DFT results

[DFT-HSE06] bixbyite indium sesquioxide, F–Ge complex (F_O–Ge_In): binding energy Eb (F_O^{+1} + Ge_In^{+1} → (F_O-Ge_In)^{+2}, energy cost of separating the pair) = -0.23 eV
[DFT-HSE06] AgMg2GaS4 (space group I-42m), (001) surface, ending in half a plane of Mg over 2 S, from the bulk band edges: E_vac − E_CBM = 4.6 eV
[DFT-r2SCAN] IrGa3 (space group P42/mnm), (111) surface, ending in Ga over half a plane of Ga and 2 Ga: E_vac − EF = 4.4 eV
[DFT-HSE06] monoclinic silicon monoarsenide (space group C2/m), As vacancy (V_As), Wyckoff position 4i (0.35, 0, 0.95) (remark: further charges may be stable): ε(0/+1) − Ev = 0.17 eV, Ec − ε(0/+1) = 1.35 eV, ε(-1/0) − Ev = 0.56 eV, Ec − ε(-1/0) = 0.96 eV
[r2SCAN+rVV10] (100)-oriented CdCs3Cl5 surface (space group I4/mcm), outermost layer CsCl2, subsurface CsCdCl, from the bulk band edges: IP = 6.1 eV
[DFT-HSE06] (010)-oriented lutetium orthoniobate surface (space group P2/c), outermost layer 2 O, subsurface Lu, from the bulk band edges: E_vac − E_CBM = 3.6 eV
[DFT-r2SCAN] (110)-oriented MgAgAs-type PtErSb surface, outermost layer PtErSb, subsurface PtErSb: E_vac − EF = 3.7 eV
[DFT-r2SCAN] (10-10)-oriented ZnBiF6 surface (space group P-31c), outermost layer ZnF2, subsurface 2 F: E_vac − EF = 8.1 eV
[r2SCAN with HSE06 band edges] half-Heusler PtDySb, H interstitial (H_i), at the defect's most favorable μ limit: formation energy ΔEf with the Fermi level at the center of the bandgap = 1.64 eV
[r2SCAN+rVV10] (110)-oriented rock-salt lanthanum monotelluride surface (space group Fm-3m), outermost layer LaTe, subsurface LaTe: isotropic part of the surface stress tensor (positive for tension) = 0.8 N/m
[DFT-HSE06] (110)-oriented InBiO4 surface (space group P2/c), outermost layer 2 O, subsurface BiIn, from the bulk band edges: IP = 8.5 eV
[r2SCAN with HSE06 band edges] TiCu2Rb2S4 (space group P4_2/mcm) (remark: only lower bounds): p-type Fermi-level pinning energy relative to the valence band maximum = 0.08 eV, depth of the n-type pinning level below EC = 0.49 eV
[DFT-r2SCAN] (001)-oriented Al2Cu2TeS3 surface (space group C2), outermost layer S, subsurface Al, from the bulk band edges: IP = 5.7 eV
[DFT-r2SCAN] Sc3GaN (space group Pm-3m), (111) surface, ending in half a plane of N over Sc3Ga: outward relaxation of surface N atoms relative to the slab center = -0.28 angstrom
[r2SCAN with HSE06 band edges] Mg2AsN3 (space group Cmc2_1), Mo dopant on an As site (Mo_As): number of unpaired spins in charge state +1 = 0.00, number of unpaired spins in charge state 0 = 1, number of unpaired spins in charge state -1 = 0.00
[DFT-HSE06] cubic Sc2O3 (space group Ia-3), interstitial Mo (remark: further charges may be stable): ε(+2/+3) − Ev = 2.91 eV, Ec − ε(+2/+3) = 2.81 eV, ε(+1/+2) − Ev = 3.04 eV, Ec − ε(+1/+2) = 2.68 eV, ε(0/+1) − Ev = 4.32 eV, Ec − ε(0/+1) = 1.40 eV